Computed values

Compound	Theory	B (HSE06) [GPa]	Elastic shear modulus μ at the HSE06 level [GPa]	E (HSE06) [GPa]
beta-Li3PO4	HSE06	76	47	116